crystal  space group  functional  result  experiment
rhombohedral BiLiSSe  R3m, no. 160  r2SCAN  density ρ 5.954 g/cm3; average nearest-neighbor distance ⟨d$_{NN}$⟩ 2.784 angstrom; lattice parameter along the a axis 4.033 angstrom; c-axis lattice parameter 19.43 angstrom; mean Li-site bond distance (CN = 6) 2.791 angstrom  -
rhombohedral Zn$_{2}$Hg$_{2}$SnTe$_{5}$  R3m, no. 160  r2SCAN  density ρ 6.254 g/cm3; average nearest-neighbor distance ⟨d$_{NN}$⟩ 2.760 angstrom; lattice parameter along the a axis 4.480 angstrom; c-axis lattice parameter 59.06 angstrom; mean Sn-site bond distance (CN = 4) 3.109 angstrom  -
Sn3Ge2Pb  I-4m2  r2SCAN  density ρ 6.155 g/cm3; average nearest-neighbor distance ⟨d$_{NN}$⟩ 2.717 angstrom; lattice parameter along the a axis 4.467 angstrom; c-axis lattice parameter 19.16 angstrom; mean Pb-site bond distance (CN = 4) 2.867 angstrom  -
orthorhombic ordered KAuSe$_{1.5}$S$_{0.5}$  Amm2, no. 38  r2SCAN  density ρ 5.665 g/cm3; average nearest-neighbor distance ⟨d$_{NN}$⟩ 2.683 angstrom; lattice parameter along the a axis 3.647 angstrom; unit-cell parameter b 10.86 angstrom; c-axis lattice parameter 10.97 angstrom; mean K-site bond distance (CN = 14) 3.599 angstrom  -
trigonal AlNb$_{3}$CN  P-3m1, no. 164  r2SCAN  density ρ 6.916 g/cm3; average nearest-neighbor distance ⟨d$_{NN}$⟩ 2.301 angstrom; lattice parameter along the a axis 3.099 angstrom; c-axis lattice parameter 19.16 angstrom; average first-shell bond length around the Nb site 2.195 angstrom  -
RbNaTl2Si2  P4mm  r2SCAN  density ρ 5.282 g/cm3; average nearest-neighbor distance ⟨d$_{NN}$⟩ 3.074 angstrom; lattice parameter along the a axis 4.646 angstrom; c-axis lattice parameter 8.350 angstrom; mean Tl-site bond distance (CN = 4) 2.888 angstrom  -
trigonal Al$_{4}$CuAg$_{2}$Pt  P3m1, no. 156  r2SCAN  density ρ 7.621 g/cm3; average nearest-neighbor distance ⟨d$_{NN}$⟩ 2.550 angstrom; lattice parameter along the a axis 4.263 angstrom; c-axis lattice parameter 8.060 angstrom; mean Pt-site bond distance (CN = 11) 2.715 angstrom  -
ZnVN2  R-3m  r2SCAN  density ρ 6.488 g/cm3; average nearest-neighbor distance ⟨d$_{NN}$⟩ 2.068 angstrom; lattice parameter along the a axis 2.901 angstrom; c-axis lattice parameter 15.21 angstrom; mean Zn-site bond distance (CN = 6) 2.172 angstrom  -
tetragonal Lu$_{2}$MgSiO$_{6}$  I4/m, no. 87  HSE06  density ρ 8.314 g/cm3; average nearest-neighbor distance ⟨d$_{NN}$⟩ 1.891 angstrom; lattice parameter along the a axis 5.189 angstrom; c-axis lattice parameter 7.393 angstrom; mean Lu-site bond distance (CN = 12) 2.618 angstrom  -
orthorhombic HfY$_{2}$N  Immm, no. 71  r2SCAN  density ρ 6.954 g/cm3; average nearest-neighbor distance ⟨d$_{NN}$⟩ 2.308 angstrom; lattice parameter along the a axis 3.581 angstrom; unit-cell parameter b 4.357 angstrom; c-axis lattice parameter 11.34 angstrom; mean Y-site bond distance (CN = 2) 2.437 angstrom  -
monoclinic VZrC  C2/m, no. 12  r2SCAN  density ρ 6.108 g/cm3; average nearest-neighbor distance ⟨d$_{NN}$⟩ 2.090 angstrom; lattice parameter along the a axis 10.60 angstrom; unit-cell parameter b 3.151 angstrom; c-axis lattice parameter 5.337 angstrom; conventional-cell β 109.9 deg  -
rhombohedral Nb$_{6}$C$_{3}$N  R3, no. 146  r2SCAN  density ρ 7.844 g/cm3; average nearest-neighbor distance ⟨d$_{NN}$⟩ 2.157 angstrom; lattice parameter along the a axis 5.427 angstrom; c-axis lattice parameter 15.13 angstrom; mean Nb-site bond distance (CN = 4) 2.198 angstrom  -
hexagonal Ga$_{2}$Au$_{2}$HfLa  P-6m2, no. 187  r2SCAN  density ρ 11.29 g/cm3; average nearest-neighbor distance ⟨d$_{NN}$⟩ 2.762 angstrom; lattice parameter along the a axis 4.458 angstrom; c-axis lattice parameter 7.273 angstrom; mean La-site bond distance (CN = 14) 3.403 angstrom  -
cubic PdRhAs  F-43m, no. 216  PBEsol  density ρ 10.01 g/cm3; average nearest-neighbor distance ⟨d$_{NN}$⟩ 2.484 angstrom; lattice parameter along the a axis 5.736 angstrom; mean Pd-site bond distance (CN = 4) 2.484 angstrom  -
KGaGeSe4  I-4  r2SCAN  density ρ 3.948 g/cm3; average nearest-neighbor distance ⟨d$_{NN}$⟩ 2.500 angstrom; lattice parameter along the a axis 6.928 angstrom; c-axis lattice parameter 8.715 angstrom; mean separation ⟨d⟩ between selenium and its 2 closest neighbors 2.401 angstrom  KGaGeSe4 (monoclinic): density 4.136 g/cm³ (calculated from X-ray cell)
PbSn3SeS3  Amm2  r2SCAN  density ρ 5.851 g/cm3; average nearest-neighbor distance ⟨d$_{NN}$⟩ 2.832 angstrom; lattice parameter along the a axis 4.146 angstrom; unit-cell parameter b 11.81 angstrom; c-axis lattice parameter 8.561 angstrom; mean separation ⟨d⟩ between selenium and its 6 closest neighbors 3.015 angstrom  -
tetragonal BeNa$_{2}$GeS$_{4}$  I-4, no. 82  r2SCAN  density ρ 2.566 g/cm3; average nearest-neighbor distance ⟨d$_{NN}$⟩ 2.297 angstrom; lattice parameter along the a axis 6.227 angstrom; c-axis lattice parameter 8.540 angstrom; mean separation ⟨d⟩ between sulfur and its 2 closest neighbors 2.171 angstrom  -
rhombohedral BeCd$_{2}$Mg$_{2}$Te$_{5}$  R3m, no. 160  r2SCAN  density ρ 4.757 g/cm3; average nearest-neighbor distance ⟨d$_{NN}$⟩ 2.700 angstrom; lattice parameter along the a axis 4.483 angstrom; c-axis lattice parameter 55.39 angstrom; mean Be-site bond distance (CN = 4) 2.616 angstrom  -
rhombohedral InZnAgBa  R3m, no. 160  r2SCAN  density ρ 6.221 g/cm3; average nearest-neighbor distance ⟨d$_{NN}$⟩ 2.947 angstrom; lattice parameter along the a axis 4.650 angstrom; c-axis lattice parameter 18.19 angstrom; mean Ag-site bond distance (CN = 6) 2.795 angstrom  -
KLi2F3  Immm  r2SCAN  density ρ 2.676 g/cm3; average nearest-neighbor distance ⟨d$_{NN}$⟩ 2.025 angstrom; lattice parameter along the a axis 3.464 angstrom; unit-cell parameter b 4.012 angstrom; c-axis lattice parameter 9.823 angstrom; mean K-site bond distance (CN = 22) 3.061 angstrom  -
orthorhombic AlGa$_{3}$BP$_{5}$  Imm2, no. 44  r2SCAN  density ρ 3.615 g/cm3; average nearest-neighbor distance ⟨d$_{NN}$⟩ 2.269 angstrom; lattice parameter along the a axis 3.702 angstrom; unit-cell parameter b 3.713 angstrom; c-axis lattice parameter 26.85 angstrom; mean P-site bond distance (CN = 4) 2.292 angstrom  -
monoclinic ordered AlAs$_{0.2}$Sb$_{0.8}$  Cm, no. 8  r2SCAN  density ρ 4.127 g/cm3; average nearest-neighbor distance ⟨d$_{NN}$⟩ 2.593 angstrom; lattice parameter along the a axis 14.24 angstrom; unit-cell parameter b 4.301 angstrom; c-axis lattice parameter 10.52 angstrom; conventional-cell β 119.6 deg  -
trigonal K$_{2}$CsI$_{3}$  P-3m1, no. 164  r2SCAN  density ρ 3.341 g/cm3; average nearest-neighbor distance ⟨d$_{NN}$⟩ 3.619 angstrom; lattice parameter along the a axis 5.155 angstrom; c-axis lattice parameter 12.78 angstrom; mean I-site bond distance (CN = 6) 3.664 angstrom  -
tetragonal Ag$_{2}$Lu$_{2}$Sr$_{3}$O$_{5}$Se$_{2}$  I4/mmm, no. 139  r2SCAN  density ρ 6.920 g/cm3; average nearest-neighbor distance ⟨d$_{NN}$⟩ 2.437 angstrom; lattice parameter along the a axis 4.277 angstrom; c-axis lattice parameter 27.99 angstrom; mean Lu-site bond distance (CN = 5) 2.139 angstrom  -